| compound | space group | system | method | remark | result |
|---|---|---|---|---|---|
| Mn2Mo2Cr3Ru | Pmmm | at 3 GPa | GGA-PBEsol | doubtful | lattice constant a 2.957 Å; lattice constant b 4.100 Å; lattice constant c 8.250 Å; density 9.279 g/cm³; mean distance to the nearest neighbour 2.502 Å; shortest distance from Mn to its first shell of neighbours 2.514 Å |
| AgAuZnSiS4 | I-4 | -1% biaxial strain in the (001) plane | HSE06 hybrid DFT | - | electron effective mass 0.21 electron masses |
| La2Pt4InSi3 | P-4m2 | +2% biaxial strain in the (001) plane | GGA-PBEsol | - | density of states within about 0.2 eV of the Fermi level 0.515 states/eV per atom; energy relative to the unstrained cell 6.939 meV/atom; mean in-plane stress, positive in tension 2.626 GPa |
| Cs3KAg2As2 | Pm, No. 6 | - | HSE06 hybrid DFT | - | mean distance from the As site to its 2 nearest neighbours 2.549 Å |
| KAu2P | I-42d | +1.5% biaxial strain in the (001) plane | TPSS | doubtful | volume 32.1 Å³ per atom |
| Ru2AgCu5 | P3m1, No. 156 | -1.5% axial strain in the [0001] direction | GGA-PBEsol | - | volume 12.6 Å³ per atom |
| Co5Pd4Ni | P3m1, No. 156 | - | GGA-PBEsol | doubtful | formation energy 0.09 eV per atom |
| In7Te | Fm-3m, No. 225 | -1.6% axial strain in the [111] direction | HSE06 hybrid DFT | doubtful | density of states within about 0.2 eV of the Fermi level 0.394 states/eV per atom |
| SrNiS2O | Cmcm, No. 63 | - | HISS+SOC | doubtful: it relaxed to a cell whose proportions differ from the given one's by over 8% | computed band gap 1.54 eV |
| rock-salt ZrS | Fm-3m, No. 225 | - | DFT-LDA | doubtful | density of states within about 0.2 eV of the Fermi level 0.664 states/eV per atom |
| RhPdAs | P4/nmm | -0.8% uniaxial strain along [100] | HSE06 hybrid DFT | - | density of states within about 0.2 eV of the Fermi level 0.127 states/eV per atom; energy relative to the unstrained cell 0.471 meV/atom; uniaxial stress, positive in tension -1.135 GPa |
| LuPd4 | I4/m, No. 87 | - | BEEF-vdW | - | formation energy -0.67 eV per atom |
| MoNbRu4Co2 | Pmm2, No. 25 | - | SevenNet-0 (machine-learned potential) | - | bulk modulus 230 GPa |
| Al4N2PAs | R3m, No. 160 | (11-20)-plane biaxial strain: +3.6% | GGA-PBEsol | - | density of states within about 0.2 eV of the Fermi level 0.158 states/eV per atom; energy relative to the unstrained cell 24.60 meV/atom; mean in-plane stress, positive in tension 6.690 GPa |
| Rh2CoBi | I4/mmm, No. 139 | spiral magnetic structure, 120° turn angle | GGA-PBEsol | - | magnetic moment 0.00 μB per atom |
| FeCo3Pt | P21/m, No. 11 | (001)-plane biaxial strain: -1.5% | r2SCAN meta-GGA | - | magnetic moment 1.73 μB per atom |